DFT results

underdense amorphous InGaZnO4 of density 4.75 g/cm³, O atom (bonded to 3 In; 2.70 Å from the defect) at interstitial H (charge +1; as a hydroxyl; nearest metals In at 2.6 Å, In at 2.6 Å, Zn at 2.8 Å, In at 2.8 Å and Zn at 3.0 Å) by HSE06 on r2SCAN geometries (remark: such values missed their lab check; a learned potential made the glass) => ¹⁷O quadrupole coupling constant (C_Q) 4.47 MHz